Calculations on interstitial N in GaAl3P4 (P-43m) (an ordered alloy) with DD-RSH-CAM (remark: a lower state may be missing; this method missed its lab check) yield a lowest stable charge of -1 e. Calculations on interstitial Si in InAl3P4 (P-43m) (an ordered alloy) with r²SCAN with HSE06 band edges (remark: a lower state may be missing; a charge may not be stable) yield a lowest stable charge of -2 e. With r²SCAN with HSE06 band edges, we obtain for P on Al's site in luzonite Ga3AlAs4 (P-43m) (an ordered alloy) (remark: a charge may not be stable) a lowest stable charge of -1 e. With HSE06, we obtain for a vanadium dopant on a Zn site in sphalerite zinc telluride (remark: a charge may not be stable; this method missed its lab check) a lowest stable charge of -1 e.